First-principles data

Calculations on InO (Fm-3m) with DFT (r2SCAN) yield a calculated min. direct gap of 0.62 eV.